Calculated properties

- Cs5CuBi2 (space group R-3m): DFT (PBEsol) V/N 44.5 Å^3/atom